1. (0001)-oriented wurtzite Al0.67Sc0.33N between shorted (110)-oriented molybdenum electrodes, 8 cation planes thick, ordered alloy with zigzag chains of the rarer cation, bcc Mo strained to fit the film, abrupt single-domain model, with Ru in place of the metal of the electrode's first plane at its top interface: PBEsol on r2SCAN+rVV10 geometries (remark: not checked against measurements; an electrode reconstructed) average electron barrier of the two contacts, poled up minus poled down -0.24 eV, [E(P↑) − E(P↓)]/A -0.79 J m-2
2. amorphous In-Ga oxide (In:Ga = 1:5), In atom (bonded to 5 O; to 6 O without the defect; 2.55 Å from the defect) at an O vacancy holding two H (charge +2; as one H on metal and a hydroxyl; the missing O was bonded to 1 In and 2 Ga; nearest metals Ga at 1.8 Å, Ga at 1.9 Å, In at 2.5 Å, Ga at 3.2 Å and Ga at 3.6 Å): DFT (r2SCAN) (remark: such values missed their lab check, which had only other elements; a learned potential made the glass; the sign means little, as η is near 1) ¹¹⁵In C_Q 310 MHz, electric field gradient asymmetry parameter 0.92
3. Hf–O scission reaction between H3PO4 and a water-solvated hafnium silicate cluster (Hf(OSiH3)2(OH)-OSiH3), 3 additional explicit H₂O, etchant at 1 mol L⁻¹, path starting with binding of the new group at the metal center: PBE0-D3(BJ)/SMD//B3LYP-D4 (remark: this method missed its lab check; includes the metal's uptake of water; the metal may hold too few waters; forms with a further bridge, which can be much lower, were left out) Gibbs energy ΔG of the post-reactive complex relative to the reactants at infinite separation (25 °C) -50.3 kJ mol⁻¹
4. indium gallium oxide (amorphous, 2 In per 1 Ga), O atom (neighbours Ga at 2.03 Å (which has 5 O), Ga at 2.04 Å (5 O), In at 2.18 Å (5 O), In at 2.37 Å (6 O); 2.42 Å from the defect) at interstitial H (charge -1; as H on metal; nearest metals Ga at 1.7 Å, In at 2.2 Å, In at 2.8 Å, Ga at 2.9 Å and Ga at 3.1 Å): LAK on r2SCAN geometries (remark: such values missed their lab check; a learned potential made the glass; the structure isn't a minimum in HSE06; usually not the lowest form at this charge) ¹⁷O quadrupole coupling constant (C_Q) -2.37 MHz, electric field gradient asymmetry parameter 0.55
5. dissociation of adsorbed SiH2I2 into SiH2I* and I* on the Ru/Si-terminated (110) surface of CsCl-type RuSi at a Cl precoverage of 7.2 nm⁻², surface cell area 0.97 nm²: rev-vdW-DF2 (remark: this method missed its lab check on clean surfaces' barriers; the surface itself rearranges; only an estimate, as no saddle converged; it binds differently on the clean surface; the clean surface's value is doubtful) ΔEa,app (covered − clean), with gas-phase reference states 1.29 eV
6. indium gallium oxide (amorphous, 3 In per 1 Ga), In atom (neighbours O at 1.99, 2.01, 2.08 and 2.13 Å; nearest metal Ga at 3.14 Å; 2.59 Å from the defect) at interstitial H (charge +1; as a hydroxyl; nearest metals Ga at 2.5 Å, In at 2.6 Å, In at 2.9 Å, In at 3.0 Å and In at 3.1 Å): LAK on r2SCAN geometries (remark: such values missed their lab check, which had only other elements; a learned potential made the glass) ¹¹⁵In C_Q -240 MHz, electric field gradient asymmetry parameter 0.79
7. zircon-type HfSiO4, V_O-P_Si complex, charge 0, spin 1/2, about Cs symmetry, nucleus: Si with 4 O at 1.62 to 1.63 Å, 3.59 Å from the atom with the most spin: PBEsol on HSE06 geometries (remark: this charge is never the stable one) net spin within the atom's Voronoi cell 0.010 electrons
8. ZrO2 (polar orthorhombic Pca2₁) doped with Mg on 6.25% of the cation sublattice and charge-balanced by vacancies on 3.12% of O sites, (001) film, biaxial strain ε = 0%, one quasi-random cation arrangement in a Zr30Mg2O62 cell: r2SCAN+rVV10 (remark: the polar phase is strongly distorted) mean Bader net atomic charge on zirconium 2.69 e